Calculations on the (110) surface plane of Ti₅RhPd₄ (P4/mmm) (8.0 Å thick film) with PET-OMat-S (machine-learned potential) yield a γ_surf of 1.73 J/m^2.
Calculations on Mg₆NiO₈ (Fm3̄m) with r2SCAN yield an electron band mass of 1.00 m0.
With HSE06, we obtain for Pb at the Sn position (Pb_Sn) in Zn₂SnSe₄ (I4̄) (site fraction 1/5) a theoretical largest eigenvalue gap in the neighborhood of the Fermi level of 1.400 eV and a theoretical E_LUMO − E_HOMO of 1.400 eV.
With r2SCAN, we obtain for the (11-20) surface of InAl4AsSb4 (R3m) (4.3 Å film) a γ_surf of 0.47 J/m^2.
Calculations on MnCuFe₃Al₃ (Imm2) with MACE-MPA-0 (machine-learned potential) yield an energy relative to the composition-weighted average of Mn₂Fe₃Al₃ and Cu₂Fe₃Al₃ in their Immm forms of 20.80 meV atom⁻¹.
With HISS, we obtain for the (001) surface plane of CoNiSi (Pnma) (3.5 Å thick film) a theoretical electronic band gap of 0.00 eV.
With HISS, we obtain for CrRu2Zn (P4/mmm) a theoretical electronic band gap of 0.00 eV.
Calculations on the (100) surface of CeFe2P2 (I4/mmm) (3.8 Å film) with r2SCAN yield an avg. NN distance r_NN of 2.099 angstrom, a slab thickness d between the centres of the outermost atoms of 3.017 angstrom and a minimum atomic pair distance r_min of 2.085 angstrom.
Calculations on a neutral Pd vacancy (V_Pd) in ScPdZn₄ (F4̄3m) (supercell size: 24 atoms) with PBEsol yield a D(E) averaged from about 0.4 eV below to about 0.4 eV above E_F of 0.555 states/eV per atom.
Calculations on Li at the Ir position (Li_Ir) in IrSn (P3̄m1) (site fraction 1/18) with r2SCAN+SOC (remark: doubtful: it includes the strain energy of another functional's geometry) yield an energy of substitution of -0.35 eV.
With HSE06, we obtain for a neutral Ba vacancy in BaCaZnSe3 (Cmcm) (36-atom cell) (remark: doubtful: the run may have ended in a false, metastable or unconverged electronic or spin state) a theoretical largest eigenvalue gap in the neighborhood of the Fermi level of 2.685 eV.
With HSE06, we obtain for Br substituting for Se in CdAl2S3Se (P1) (1 in 5) a theoretical largest eigenvalue gap in the neighborhood of the Fermi level of 3.291 eV and a theoretical E_LUMO − E_HOMO of 0.000 eV.
Calculations on ZnAl₃ (C2/m) with HSE06 yield a D(E) averaged from about 0.2 eV below to about 0.2 eV above E_F of 0.325 states/eV per atom and an average v_F of 12.00 10⁵ m/s.
With PBEsol+D3, we obtain for the (010) surface plane of MgHgS₂ (Cm) (4.1 Å thick film) an electron affinity χ of 3.89 eV.
Calculations on the (100) surface plane of TiTaW₄ (Cmmm) (4.5 Å thick film) with HSE06 yield a vacuum work function of 4.70 eV.
Calculations on CoNi₂ (I4₁/amd) with MEAM (force field) yield a bulk modulus B_0 of 197 GPa.
Calculations on a neutral Se vacancy (V_Se) in Ba₃SSe₂ (P3̄m1) (supercell size: 24 atoms) with PBEsol+D3(BJ) yield a total spin magnetic moment of the cell of 0.000 μB and a highest spin magnetic moment among all atomic sites of 0.000 μB.
With PBEsol, we obtain for Cd₄S₂SeTe (Amm2) a theoretical electronic band gap of 0.27 eV.
Calculations on the (100) surface plane of Pb₅SSe₃Te (I4mm) (4.3 Å thick film) with HSE06 yield a theoretical electronic band gap of 2.10 eV.
With HSE06, we obtain for the (100) surface of Ba2SnBi2 (P4/mbm) (12.6 Å film) a theoretical electronic band gap of 0.00 eV.
Calculations on a neutral Zr vacancy (V_Zr) (site 3 of 3) in HfZr₃P₄ (P3m1) (supercell size: 32 atoms) with r2SCAN+SOC yield a D(E) averaged from about 0.4 eV below to about 0.4 eV above E_F of 0.341 states/eV per atom.
Calculations on the (110) surface plane of pyrite-type SiN₂ (4.7 Å thick film) with r2SCAN yield an ionization potential of 5.31 eV.
Calculations on a neutral S vacancy (V_S) (next to 1 Mo and 2 Ta) in TaMoS₂Se₂ (Pmc2₁) (supercell size: 24 atoms) with N12 yield a D(E) averaged from about 0.4 eV below to about 0.4 eV above E_F of 0.432 states/eV per atom.
Calculations on Mg₂TaPt₃ (P4/mmm) with PBEsol yield an E_f of -0.76 eV per atom.
With LDA, we obtain for the (010) surface of RuBiAs (P21/c) (9.7 Å film) a vacuum work function of 4.65 eV.
Calculations on Zr₂Ta₃Si₄ (P2₁/c) with r2SCAN yield a D(E) averaged from about 0.4 eV below to about 0.4 eV above E_F of 0.326 states/eV per atom.
Calculations on a neutral Tl vacancy (6-fold site) in Fr2Tl3I5 (C2/m) (30-atom cell, from the pure elements) with r2SCAN+rVV10 yield a formation enthalpy of 2.18 eV.
Calculations on Al4TeS5 (Imm2) with PET-OMat-S (machine-learned potential) yield an atomic volume of 25.4 Å³/atom.
Calculations on a neutral He interstitial (Heᵢ) in LiVF₆ (C2/m) (32-atom supercell, elemental reference states) with r2SCAN yield a formation enthalpy of 0.16 eV.
With r2SCAN-L, we obtain for I at the Te position (I_Te) (next to 4 Pb and 2 Sn) in PbSnSTe (P1̄) (site fraction 1/8) a theoretical E_LUMO − E_HOMO of 0.000 eV.
With r2SCAN+D3(BJ), we obtain for vanadium at the W position (site 1 of 2) in tricalcium tungstate (R3̄) (site fraction 1/4) a total spin magnetic moment of the cell of 1 μB and a highest spin magnetic moment among all atomic sites of 0.151 μB.
With SOGGA11, we obtain for W₂S₃ (P2₁/m) an E_f of -0.50 eV per atom.